Co2 Mn1 Pd1 V4 [I4/mmm, No. 139] by r2SCAN meta-GGA (remark: doubtful) => E_form -0.07 eV/atom